Computed values

Ti₄MnSe₈ (#119), neutral Mn_Ti, 26-atom supercell, elemental reference states / DFT (PBEsol) / formation energy 2.02 eV
MgSc₃Pd₁₂ (#123), neutral V_Pd (site 5 of 5), 32-atom supercell, elemental reference states / DFT (r2SCAN) / formation energy 1.47 eV
Ga₂TaSbO₈ (#65), neutral V_O (next to 1 Ga, 1 Sb and 1 Ta), 24-atom supercell, elemental reference states / MACE-MPA-0 (machine-learned potential) / formation energy 3.53 eV
FeCo₅Ga₂ (#139), neutral V_Fe, 32-atom supercell, elemental reference states / DFT (PBEsol) / formation energy 1.90 eV